Calculated properties

PBEsol on HSE06 geometries predicts that the (N_O–Li_Mg) defect complex in periclase (MgO) (charge 0, spin 1, about C2v symmetry, nucleus: Mg with 5 O at 2.00 to 2.09 Å and 1 N at 2.25 Å, 2.25 Å from the atom with the most spin) (remark: the isotropic part lacks core polarization) has an A_iso(²⁵Mg) of 0.28 MHz and a ²⁵Mg axial hyperfine parameter b (A∥ = a + 2b) of -0.71 MHz.